Simulation summary

YScO₃ in R3c, no. 161 by DFT-PBE => static dielectric constant 19.8 [expt.: YScO3 (amorphous): static permittivity 17 (film)]
Li₄NaAg₃S₄ in P4̄3m, no. 215 by DFT-PBE (remark: doubtful) => static dielectric constant 14.0
CdTiO₃ in R32, no. 155 by DFT-PBEsol => static dielectric constant 61.0 [expt.: CdTiO3 (orthorhombic distorted perovskite, Pnma): static permittivity 250 (298 K)]
chalcopyrite MgSiAs₂ in I4̄2d, no. 122 by DFT-r2SCAN => static dielectric constant 10.8
CdHgZn₂S₄ in Pm, no. 6 by DFT-PBEsol (remark: doubtful) => static dielectric constant 11.9
In₂Hf₂O₇ in C2/m, no. 12 by DFT-PBEsol => static dielectric constant 11.5
ScIn₂Al₃N₆ in P3m1, no. 156 by DFT-PBE (remark: doubtful) => static dielectric constant 11.9
trigonal LiNbO₃ by DFT-PBE => static dielectric constant 36.9 [expt.: static permittivity 28 (single crystal, 298 K, component along modulating field)]